Calculated properties

At the DFT (PBEsol) level, the solute Ag on the (111) surface of Co (Fm-3m) (unreconstructed, with the B step (close-packed, with a triangular microfacet), on the vicinal (332) surface with terraces 11.3 Å wide, one Ag per 7.3 Å of step, with Ag in place of a top-layer Co atom at the step's foot) shows an Ag magnetic moment of 0.0 Bohr magnetons.